Simulation summary

PtFeCo3Ni3 (P4mm)
functional: DFT (PBE)
electronic density of states near the Fermi level (within about 0.2 eV): 1.128 states/eV per atom
spin polarization around the Fermi energy: -66.66 %
largest on-site spin moment: 2.733 μB

tetragonal LaNi₂Ge₂ (#139), -1% uniaxial deformation along [001]
functional: DFT (PBEsol)
electronic density of states near the Fermi level (within about 0.2 eV): 0.773 states/eV per atom
total energy per atom referenced to zero strain: 0.403 meV/atom
tension-positive uniaxial stress: -1.030 GPa

trigonal MoReS₃Se (#156)
functional: r2SCAN+rVV10
electronic density of states near the Fermi level (within about 0.2 eV): 0.367 states/eV per atom
spin polarization around the Fermi energy: 60.95 %
largest on-site spin moment: 0.744 μB

Ag2I3 (R-3c), at 8 GPa
functional: RPBE
electronic density of states near the Fermi level (within about 0.2 eV): 0.797 states/eV per atom